{"compound": "interstitial C near the interface of nitrided SiO2 on the polar faces of 4H-SiC", "system": "5.6 Å into the amorphous SiO2 from interface 1, the Si face, (0001), of 4H-SiC against nitrided SiO2, bonded to 1 O + 1 Si at charge +2, bonded to 1 O + 2 Si at charge -1", "method": "TASK", "remark": "one site in one model; shallow levels aren't counted; includes a wider rearrangement of the stack", "energetically favoured defect charge q throughout the energy gap of 4H-SiC [e]": 0.00}
{"compound": "reaction Co(tmeda)Cl2* → Co(CH3N(CH3)CH2CHN(CH3)CH3)Cl2* + H* on Co(0001)", "system": "tmeda: tetramethylethylenediamine", "method": "rev-vdW-DF2", "remark": "the barrier may be far too high, as the path may not begin at the reactant's lowest pose; it probably has a faster way to split; further bonds break past the saddle", "dTS(C-H), breaking bond [Å]": 1.56, "ν_imag of the transition state (magnitude, slab frozen) [cm⁻¹]": 844, "Q_ads^TS (Bader, net) [e]": -0.46, "ZPE(TS) − ZPE(reactant state) [eV]": -0.21}
{"compound": "gas-phase conversion of Sc(CH3O)2Cl to Sc(CH3O)3 via protonolysis by CH3OH with release of HCl", "method": "collision-limit rate theory on ωB97M-V//ωB97X-D3(BJ)", "remark": "this method missed its lab check on rates; no saddle was found, and the real rate may be far lower", "upper limit to log10 of the reaction efficiency k/k_coll at 100 °C (high-pressure limit)": -6.9, "upper limit to log10 of the reaction efficiency k/k_coll at 200 °C (high-pressure limit)": -5.6, "upper limit to log10 of the reaction efficiency k/k_coll at 300 °C (high-pressure limit)": -4.8, "upper limit to log10 of the reaction efficiency k/k_coll at 400 °C (high-pressure limit)": -4.2}
{"compound": "(111)-oriented germanium in which every top surface atom carries one H atom", "system": "etch step (*Ge)GeH2(OH) + HCl(g) → *GeH + GeH2Cl(OH)(g) (HCl breaking the last Ge-Ge back bond), lateral cell size: 1.25 nm²", "method": "r2SCAN+rVV10", "remark": "its k-points omit Γ, so the gap may be too wide", "highest occupied orbital energy of the initial slab on the absolute vacuum scale [eV]": -4.89, "vacuum-aligned LUMO level of the starting slab [eV]": -3.41, "vacuum-referenced energy of the slab's highest occupied state after reaction and desorption of any volatile product [eV]": -4.69}
{"compound": "amorphous In-Zn oxide (In:Zn = 5:1)", "system": "O atom (bonded to 4 In; 3.28 Å from the defect) at interstitial H (charge -1; as H on metal; nearest metals In at 1.7 Å, In at 2.5 Å, In at 3.1 Å, In at 3.3 Å and In at 3.4 Å)", "method": "LAK on r2SCAN geometries", "remark": "such values missed their lab check; a learned potential made the glass; usually not the lowest form at this charge; includes a lasting rearrangement of the glass", "¹⁷O NMR quadrupolar coupling parameter C_Q [MHz]": 1.60}
{"compound": "gaseous PMe2(SMe)", "system": "name: (methanethiolato)dimethylphosphine", "method": "G0W0@ωB97X-D3(BJ)//ωB97X-D3(BJ)", "BE of occupied level 1 (levels counted from the highest, degeneracies grouped) [eV]": 8.7, "BE of occupied level 2 (levels counted from the highest, degeneracies grouped) [eV]": 9.1, "BE of occupied level 3 (levels counted from the highest, degeneracies grouped) [eV]": 11.3, "BE of occupied level 4 (levels counted from the highest, degeneracies grouped) [eV]": 12.1, "BE of occupied level 5 (levels counted from the highest, degeneracies grouped) [eV]": 12.5, "BE of occupied level 6 (levels counted from the highest, degeneracies grouped) [eV]": 14.2}
{"compound": "cubic BN", "system": "Mn on the B site (MnB), charge 0, spin 2, about D2d symmetry, nucleus: B with 4 N at 1.54 to 1.58 Å, 2.6 Å from the atom with the most spin, mean of 8 alike", "method": "r2SCAN on HSE06 geometries", "remark": "the ground state is unsure; in a test radical the isotropic part was over 25% off the all-electron value", "isotropic ¹¹B hyperfine coupling constant [MHz]": 3.90, "dipolar hyperfine coupling T of ¹¹B (A∥ = a_iso + 2T) [MHz]": 1.34}
{"compound": "wurtzite GaN", "system": "As-Li pair (AsN–LiGa), charge -1, spin 1/2, about C3v symmetry, nucleus: Ga with 4 N at 1.96 to 1.97 Å, 3.49 Å from the atom with the most spin", "method": "r2SCAN on HSE06 geometries", "remark": "the isotropic part lacks core polarization; in a test radical the isotropic part was over 25% off the all-electron value", "⁶⁹Ga isotropic hyperfine coupling [MHz]": -2.16, "⁶⁹Ga anisotropic hyperfine parameter b (A∥ = a + 2b) [MHz]": 0.21}
{"compound": "OH-covered monoclinic HfO2(-111) (2.3 terminal OH nm⁻², 2.3 bridging OH nm⁻²)", "system": "band of the bend of OH bonded to two Hf (the higher in wavenumber of 2 such; 2 modes per cell) at the reacting site before the step O-H* + ZrCl4 → O-ZrCl3* + HCl, slab model with a cell area of 1.3 nm²", "method": "r2SCAN+rVV10", "remark": "such values missed their lab check in r2SCAN+rVV10", "harmonic frequency ω of the band's lowest-frequency mode [cm⁻¹]": 1079, "harmonic wavenumber of the highest mode in the band [cm⁻¹]": 1088}
{"compound": "amorphous Ga-Zn mixed oxide with a molar Ga-to-Zn ratio of 1:5", "system": "O atom (bonded to 4 Zn; 3.18 Å from the defect) at an O vacancy (charge 0; the missing O was bonded to 1 Ga and 2 Zn; nearest metals Zn at 1.6 Å, Zn at 1.6 Å, Ga at 2.4 Å, Zn at 2.7 Å and Zn at 2.8 Å)", "method": "r²SCAN", "remark": "such values missed their lab check; a learned potential made the glass; the sign means little, as η is near 1", "¹⁷O NMR quadrupolar coupling parameter C_Q [MHz]": 2.47, "EFG tensor asymmetry": 0.92}
{"compound": "Si", "space_group": "#227", "system": "substitutional As on the Si site at the core of a vacancy-type Frank partial, Burgers vector 1/3⟨111⟩, line along ⟨110⟩, fault plane (111), core structure: 5/7 ring, with every atom fourfold, one defect per 15.4 Å of line", "method": "r²SCAN", "As nearest-neighbour distance at the dislocation core (q = +1) [Å]": 2.32, "Löwdin Q(As), core site, charge state +1 [e]": 0.05, "distance of the lowest-energy site from the dislocation core centre, charge state +1 [Å]": 3.3, "ΔV/V (Voronoi) of its most favorable site in the clean core (q = +1) [%]": -10.0}
{"compound": "amorphous InGaZnO4 (a-InGaZnO4)", "system": "In atom (bonded to 6 O; 3.31 Å from the defect) at an O vacancy (charge +2; the missing O was bonded to 3 In; nearest metals In at 2.1 Å, In at 2.2 Å, In at 2.4 Å, Ga at 3.2 Å and In at 3.3 Å)", "method": "HSE06 on r2SCAN geometries", "remark": "such values missed their lab check, which had only other elements; a learned potential made the glass", "indium-115 quadrupolar coupling C_Q [MHz]": 126}
{"compound": "Hf(CH3NCH2)* dissociation to Hf* + CH3NCH2* on the Si-terminated (210) surface of HfSi, axes ordered b < c < a", "method": "optB88-vdW//rev-vdW-DF2", "remark": "this method puts whole depositions too far uphill", "ΔE of reaction with adsorbates at infinite separation [eV]": 1.11}
{"compound": "gaseous SbCl3(thf)", "system": "name: trichloro(tetrahydrofuran)antimony", "method": "r2SCAN-D4//ωB97X-D3(BJ)", "remark": "not checked against measurements", "first vertical ionization energy [eV]": 9.29, "ionization energy (adiabatic) [eV]": 8.87, "EA (vertical) [eV]": 0.23, "AEA to a weakly bound anionic complex of fragments [eV]": 1.77, "VDE of the anionic complex of weakly interacting fragments [eV]": 3.56}
{"compound": "Si0.5Ge0.5(100)-(2×1):Cl surface (one Cl on each dimer atom) with 13.1 O per nm² then adsorbed", "system": "in-plane supercell area: 1.23 nm2", "method": "r2SCAN+rVV10", "remark": "a rebuilt layer, which a real surface needn't reach; one random arrangement of the alloy", "initial-state mean Bader charge of the surface silicon atoms that go on to bond 2 added O [e]": 0.56, "average Bader charge on surface Si atoms with 2 added O, after surface modification [e]": 2.19, "mean bond length before surface modification of the Si–Ge and Si–Si backbonds that stay unbroken (surface Si that binds 2 of the added O atoms) [Å]": 2.388, "average bond length d_avg of unbroken back bonds to Ge and Si (modified surface, surface Si bonded to 2 added O) [Å]": 2.405}
{"compound": "free-standing ZrO2 slab (parent phase: cubic Fm-3m, orientation: (100), cation layers: 6)", "system": "H2O adsorbed on both faces, 2 per 26 Å² on each", "method": "r2SCAN+rVV10", "remark": "not checked against measurements; the film left that phase as it relaxed, and what it became depends on the search", "surface excess energy per unit area relative to the parent crystal and gaseous H2O at 0 K, averaged over both sides [J/m^2]": -0.440, "energy with respect to the bulk monoclinic (P21/c) phase and isolated H2O at 0 K [meV per cation]": 20.0}
{"compound": "alpha-quartz SiO2", "space_group": "#154", "system": "B-K pair (B(Si)–K(i)), lowest-energy structure taken separately for each charge", "method": "HSEsol", "remark": "not checked against measurements", "relaxation volume for q = +1, EF at the VBM [Å3]": 36.2, "relaxation volume of the defect with charge +1, electron chemical potential at the CBM [Å3]": 52.9}
{"compound": "fluorosilicate glass (SiOF) with 7% F (modelled as Si36F8O68)", "system": "reaction Si-O + HBr → Si-Br + H-O of one molecule with one Si-O bond, at one 1.62 Å bond picked as typical, with the attacked Si bonded to 4 O, and the leaving O to 2 Si at an angle of 142° to the bond", "method": "r2SCAN+rVV10", "remark": "this method missed its lab check on reaction energies; the glass is a bond-switching model", "reaction energy relative to the gas-phase molecule and the pristine glass (negative = exothermic) [eV]": 1.20}
{"compound": "the reaction MoO2Cl2* + B* → MoO2Cl* + BCl* on Mo(110) precovered with 23.2 B per nm²", "system": "1.12 nm² cell", "method": "harmonic transition-state theory on RPBE//rev-vdW-DF2", "remark": "the barrier may be far too high, as the path may not begin at the reactant's lowest pose; may be too fast, as any rise to the separated fragments isn't counted", "log10 of the site-normalized forward rate constant in s⁻¹ at unit coverages, 200 °C": -0.3, "log10 of the site-normalized forward rate constant in s⁻¹ at unit coverages, 300 °C": 2.0, "log10 of the site-normalized forward rate constant in s⁻¹ at unit coverages, 400 °C": 3.5}
{"compound": "gas-phase dissociative electron attachment e⁻ + Sc(OH)(OEt)2 → Sc(OEt)2⁻ + OH", "method": "B2GP-PLYP-D3(BJ)//ωB97X-D3(BJ)", "remark": "not checked against measurements", "thermochemical reaction threshold ΔE(0 K) [eV]": 4.78}
{"compound": "restructured C54 TiSi2(001) with 0.6 S nm⁻² adsorbed on the initially bare surface", "system": "in-plane supercell area: 1.57 nm2", "method": "r2SCAN+rVV10", "remark": "a rebuilt layer, which a real surface needn't reach; from a provisional projection", "mean ICOHP of the intact back bonds to Si, Ti before the modification (surface Si bonded to 1 S of the added atoms) [eV]": -2.62, "mean ICOHP of the intact back bonds to Si, Ti after the modification (surface Si bonded to 1 S of the added atoms) [eV]": -2.47}
{"compound": "gaseous Se(NH2)(NEt2)", "system": "name: amido(diethylamido)selenium", "method": "binary-encounter-Bethe (BEB) theory on Hartree-Fock orbitals with an ωB97M-V threshold", "remark": "not checked against measurements", "electron-impact ionization rate constant (Maxwellian EEDF, Te = 2 eV) [m³/s]": 6.5e-16, "electron-impact ionization rate constant (Maxwellian EEDF, Te = 3 eV) [m³/s]": 4.5e-15, "electron-impact ionization rate constant (Maxwellian EEDF, Te = 5 eV) [m³/s]": 2.7e-14, "electron-impact ionization rate constant (Maxwellian EEDF, Te = 10 eV) [m³/s]": 1.3e-13}
{"compound": "formation of Ir(N(CH3)2)(CO)3 and SiH3CH2CHCH2 from Ir(CH2CHCH2)(CO)3 and SiH3N(CH3)2 by gas-phase ligand exchange", "method": "ωB97M-V//ωB97X-D3(BJ)", "remark": "not checked against measurements", "ΔrH(298 K) [kJ/mol]": 93.6, "Gibbs free energy of reaction at 100 °C and 1 bar [kJ/mol]": 87.7, "Gibbs free energy of reaction at 200 °C and 1 bar [kJ/mol]": 86.3, "Gibbs free energy of reaction at 300 °C and 1 bar [kJ/mol]": 85.0, "Gibbs free energy of reaction at 400 °C and 1 bar [kJ/mol]": 83.7}
{"compound": "N on O's site near the interface of SiO2 on the polar faces of GaN", "system": "2.3 Å into the amorphous SiO2 from interface 1, the Ga face, (0001), of GaN against SiO2, at a site bonded to 2 Si", "method": "r²SCAN", "remark": "one site in one model; the same calculation in HSE06 missed its lab check", "effective Hubbard correlation energy U of the defect at charge 0 [eV]": 1.54}